{"formula": "rutile cell of 8 TiO₂ formula units with 2 Ti replaced with La and 1 O atom removed", "case": "most stable configuration considered, (110) epilayer with -2% biaxial strain, P1 symmetry, undistorted rutile axes ordered so that a ≤ b", "xc": "PBEsol", "remark": "not checked against measurements; the rutile cell is probably only metastable; the rutile cell is partly reconstructed; for one orientation of the dopants; undoped rutile TiO2 comes out much too soft; includes local shifts around the defects", "average a-axis polar displacement of titanium atoms [Å]": 0.045, "average Ti polar off-centering along b [Å]": 0.029, "average Ti polar off-centering along c [Å]": 0.008, "ionic dipole moment per unit volume from formal charges [μC/cm²]": 6.7}
{"formula": "atomic Co adsorbed on Co/Si-terminated CoSi(100) precovered with 8.5 SiCl per nm²", "case": "1.17 nm² cell", "xc": "r2SCAN+rVV10//rev-vdW-DF2", "remark": "the same calculation in rev-vdW-DF2 missed its lab check on clean surfaces; the layer rearranges into a higher form than its reference, and a lower one may exist; the search may have missed a lower arrangement of the layer; the slab's lower magnetic state isn't used", "formation energy with solid elemental Co as reference [eV]": -0.59}
{"formula": "low-density amorphous structure of InGaZnO₄ at 4.75 grams per cubic centimetre", "case": "O atom (bonded to 1 In and 2 Ga at 1.81 to 2.23 Å), non-defective cell, melt-quench realization 1", "xc": "HSE06 on r2SCAN geometries", "remark": "such values missed their lab check; a learned potential made the glass; the sign means little, as η is near 1", "¹⁷O QCC (C_Q) [MHz]": 3.88}
{"formula": "gas-phase ion-pair formation e⁻ + CoCp(N2) → CoCp⁻ + N2⁺ + e⁻", "xc": "ωB97M-V//ωB97X-D3(BJ)", "remark": "not checked against measurements; a structure keeps a stray imaginary mode", "thermodynamic energy threshold E_thr at 0 K [eV]": 16.17}
{"formula": "clean copper (111) surface", "case": "benzoic acid adsorbed, 0.88 nm² supercell", "xc": "r2SCAN+rVV10", "change in the cell's dipole moment on adsorption (positive if its positive end points outward) [e Å]": 0.44, "ΔΦ [eV]": -0.89, "adsorption-energy ZPE correction [eV]": -0.01, "ΔS_ads (harmonic, 250 °C, 1 bar) [J/(mol K)]": -171}
{"formula": "the gas-phase reaction AsEt3 + H2O → AsEt2(OH) + C2H6", "xc": "PBE0-D3(BJ)", "remark": "not checked against measurements; the barrier from the reactants' complex may be much higher", "enthalpy of activation at 298 K (one step, relative to separated reactants) [kJ mol⁻¹]": 248.3, "ΔS_act at 298 K, 1 bar (one step, reactants at infinite separation) [J/(mol K)]": -145}
{"formula": "amorphous In-Ga oxide (In:Ga = 1:2)", "case": "O atom (bonded to 2 In and 1 Ga; 2.77 Å from the defect) at interstitial H (charge +1; as a hydroxyl; nearest metals Ga at 2.3 Å, In at 2.5 Å, In at 2.5 Å, Ga at 2.7 Å and Ga at 2.9 Å)", "xc": "r2SCAN", "remark": "such values missed their lab check; a learned potential made the glass", "¹⁷O QCC (C_Q) [MHz]": 5.88, "asymmetry ηQ of the quadrupole coupling tensor": 0.35}
{"formula": "GaN(10-10), with one OH on each top Ga and one H on each top N", "case": "etch step *Ga + *OH + HF(g) + H2O(g) → *Ga-F + H2O(g) + H2O(g) (HF turning OH into H2O, with H2O as the proton's relay), 0.99 nm² cell", "xc": "HSE06-D3(BJ)//r2SCAN+rVV10", "computed thin-slab bandgap (before the etch step, surface states included) [eV]": 3.84, "HOMO level of the slab before the etch step (E_vac = 0) [eV]": -7.13, "E_LUMO − E_vac of the slab before reaction [eV]": -3.30, "computed transition-state bandgap of the thin slab with surface states [eV]": 3.84, "computed electronic band gap of the thin slab model at the end of the step, including surface states, with any evolved gas removed [eV]": 3.84, "E_HOMO − E_vac of the slab (after the step, any gaseous product desorbed) [eV]": -7.41}
{"formula": "*CHCH₂CCCHCHC + *O → *CHCHCCCHCHC + *OH on Ir(211)", "xc": "rev-vdW-DF2", "r(C···H) of the scissile bond in the transition structure [Å]": 1.30, "H-O separation at the saddle point for the nascent bond [Å]": 1.36, "magnitude of the imaginary frequency at the transition state in the rigid-slab approximation [cm^-1]": 1090, "q_ads(TS), net Bader charge [e]": -1.34, "ΔZPE‡ (forward) [eV]": -0.10}
{"formula": "ion-pair production in the gas phase (e + IrI(CO) → Ir(CO)⁺ + I⁻ + e)", "xc": "PBE0-D3(BJ)//ωB97X-D3(BJ)", "remark": "not checked against measurements; a ground state's spin is unsure", "thermodynamic energy threshold E_thr at 0 K [eV]": 8.04}
{"formula": "amorphous ternary oxide containing indium and zinc in a mole ratio of 1 to 3", "case": "O atom (bonded to 2 In and 1 Zn; to 2 In and 2 Zn without the defect; 3.44 Å from the defect) at interstitial H (charge -1; as a hydroxyl; nearest metals Zn at 2.2 Å, Zn at 2.4 Å, Zn at 2.4 Å, In at 2.6 Å and Zn at 2.7 Å)", "xc": "LAK on r2SCAN geometries", "remark": "such values missed their lab check; a learned potential made the glass; it may ionize in a larger cell; metals trap two of the electrons, and in HSE06 such forms are almost never as stable as charge +1; includes a lasting rearrangement of the glass; the sign means little, as η is near 1", "¹⁷O QCC (C_Q) [MHz]": 1.04}
{"formula": "CH₃CH(CH₃)NC(ads) on Ni(111)", "xc": "r2SCAN+rVV10//rev-vdW-DF2", "remark": "the same calculation in rev-vdW-DF2 missed its lab check", "formation energy E_f with respect to gaseous CH₄, NH₃ and H₂ [eV]": 3.72}